Simulation summary

Q: What does r²SCAN, harmonic give for sodium lanthanum oxide in R-3m, no. 166 (element: Na)?
A: The single-axis r.m.s. atomic displacement √⟨u²⟩ of Na at T = 298 K (r2SCAN meta-GGA) is 0.160 angstrom.